compound; case; functional; remark; energy to move that N into the electrode [eV]
a shorted capacitor of wurtzite AlN (0001) between RuAl(110) electrodes; 8 cation planes thick, CsCl-type RuAl strained to fit the film, abrupt single-domain model, polarized from bottom to top, with one N moved from the film's outermost layer into the electrode at the top interface, one per 83 Å², neutral cell; PBEsol with a finer k-mesh on r2SCAN+rVV10 geometries; "not checked against measurements; the electrode is strained by up to 6.2%; an electrode reconstructed"; 2.40
Rh(111)/w-Al0.67Sc0.33N(0001)/Rh(111) capacitor in short circuit; 8 cation planes thick, ordered alloy with zigzag chains of the rarer cation, fcc Rh strained to fit the film, abrupt single-domain model, polarized from bottom to top, with one N moved from the film's outermost layer into the electrode at the top interface, one per 83 Å², neutral cell; PBEsol with a finer k-mesh on r2SCAN+rVV10 geometries; not checked against measurements; 2.22
wurtzite-phase Al0.67Sc0.33N (0001) layer between two grounded Ru-terminated RuAl (001) contacts; 8 cation planes thick, ordered alloy with zigzag chains of the rarer cation, CsCl-type RuAl strained to fit the film, abrupt single-domain model, polarized from bottom to top, with one N moved from the film's outermost layer into the electrode at the top interface, one per 83 Å², neutral cell; PBEsol with a finer k-mesh on r2SCAN+rVV10 geometries; "not checked against measurements; the electrode is strained by up to 5.5%"; 2.74